First-principles data

Task: estimate the LAK result for a neutral N vacancy (site 3 of 3) in Hf₄ZrN₅ (space group R-3m, #166) (30-atom cell, from the pure elements) (remark: doubtful: it includes the strain energy of another functional's geometry).
Answer: energy of formation 3.36 eV

Task: estimate the PET-MAD-S 1.6 (machine-learned potential) result for a neutral Se-on-Sn antisite defect (site 3 of 4) in Sn₂S₂SeTe (space group P1, #1) (24-atom cell, from the pure elements) (remark: doubtful: it includes the strain energy of another functional's geometry).
Answer: energy of formation 1.86 eV

Q: What does DFT (PBEsol) give for a neutral C-on-Si antisite (site 1 of 3) in SnSi3CGe3 (space group P3m1) (32-atom cell, from the pure elements)?
A: The energy of formation is 2.12 eV.

Task: estimate the DFT-LDA result for a neutral Hf vacancy in HfTiVN₃ (space group P3m1, #156) (24-atom cell, from the pure elements) (remark: doubtful: it includes the strain energy of another functional's geometry).
Answer: energy of formation 3.10 eV

Task: estimate the DFT (PBEsol) result for a neutral Au vacancy in Au (space group Fm-3m) (27-atom cell, from the pure elements) (remark: doubtful).
Answer: energy of formation 0.62 eV
Experimentally, Au (Fm-3m) has a vacancy formation energy of 1 eV (average of experimental values).

Task: estimate the r2SCAN meta-GGA result for a neutral Si vacancy in CaF2-type cobalt disilicide (24-atom cell, Co-rich).
Answer: energy of formation 2.08 eV

Q: What does DFT (PBE) give for a neutral Ta vacancy in TaNb2VC3 (space group R3m) (28-atom cell, from the pure elements)?
A: The energy of formation is 5.15 eV.

Q: What does DFT (PBE) give for a neutral O interstitial defect in willemite-II silicon nitride (space group I-43d, #220) (28-atom cell, N-rich) (remark: doubtful: it includes the strain energy of another functional's geometry)?
A: The energy of formation is 2.41 eV.

Q: What does PET-OMat-S (machine-learned potential) give for a neutral B interstitial in HfTi2N3 (space group P-3m1) (24-atom cell, from the pure elements)?
A: The energy of formation is 4.74 eV.

Q: What does DFT (PBEsol) give for a neutral O vacancy (site 1 of 2) in SrPbGe₂O₆ (space group P4/mmm, #123) (30-atom cell, from the pure elements)?
A: The energy of formation is 3.60 eV.

Q: What does r2SCAN meta-GGA give for a neutral O vacancy (next to 2 Ge and 1 Sn) in SnGe₂SiO₈ (space group C2/m, #12) (36-atom cell, from the pure elements)?
A: The energy of formation is 4.46 eV.

Task: estimate the DFT (PBE) result for a neutral F interstitial in SnGe2 (space group P3m1) (24-atom cell, Ge-rich) (remark: doubtful: it includes the strain energy of another functional's geometry).
Answer: energy of formation -2.07 eV

Task: estimate the DFT (PBE) result for a neutral C vacancy in Si₃CGe₂ (space group Cm, #8) (30-atom cell, from the pure elements).
Answer: energy of formation 0.66 eV

Task: estimate the DFT (PBEsol) result for the neutral Zn self-interstitial in Zn₄TeSe₂S (space group P-42m, #111) (32-atom cell, from the pure elements).
Answer: energy of formation 2.78 eV

Q: What does rSCAN give for a neutral Sb-on-As antisite defect (site 2 of 4) in Ga₃As₂Sb (space group P3m1, #156) (36-atom cell, from the pure elements) (remark: doubtful: it includes the strain energy of another functional's geometry)?
A: The energy of formation is 0.31 eV.

Q: What does r2SCAN+D3(BJ) give for a neutral Ta vacancy in TaMoS₃Te (space group P3m1, #156) (24-atom cell, from the pure elements)?
A: The energy of formation is 5.84 eV.

Task: estimate the PBE+D3(BJ) result for a neutral W vacancy (site 2 of 2) in MoW₃S₈ (space group Imm2, #44) (24-atom cell, from the pure elements).
Answer: energy of formation 6.16 eV

Q: What does r2SCAN meta-GGA give for a neutral Si-on-Ge antisite defect (site 2 of 4) in Pt₂GeSi (space group Pm, #6) (32-atom cell, from the pure elements)?
A: The energy of formation is -0.33 eV.

Task: estimate the r2SCAN meta-GGA result for a neutral Si vacancy (site 1 of 2) in GeSi₂N₄ (space group Cc, #9) (28-atom cell, from the pure elements) (remark: doubtful: it includes the strain energy of another functional's geometry).
Answer: energy of formation 10.05 eV

Q: What does DFT (PBE) give for a neutral Mo vacancy in a sheet of MoTe4Br (36-atom cell, from the pure elements) (remark: doubtful: it includes the strain energy of another functional's geometry)?
A: The energy of formation is 2.14 eV.

Q: What does SevenNet-0 (machine-learned potential) give for a neutral Te vacancy (site 4 of 4) in Hg₃Zn₂SeTe₄ (space group Cm, #8) (30-atom cell, from the pure elements)?
A: The energy of formation is 1.30 eV.

Task: estimate the PET-OMat-S (machine-learned potential) result for a neutral Pt-on-S antisite defect in a sheet of PtSSe (36-atom cell, from the pure elements).
Answer: energy of formation 2.06 eV

Q: What does DFT (PBEsol) give for a neutral Cu interstitial in Al5N2P2As (space group R3m) (30-atom cell, from the pure elements)?
A: The energy of formation is 0.92 eV.

Q: What does PET-OMat-S (machine-learned potential) give for a neutral Se-on-Mo antisite defect (next to 6 Se) in Mo₂SSe₃ (space group P3m1, #156) (24-atom cell, from the pure elements) (remark: doubtful: it includes the strain energy of another functional's geometry)?
A: The energy of formation is 5.02 eV.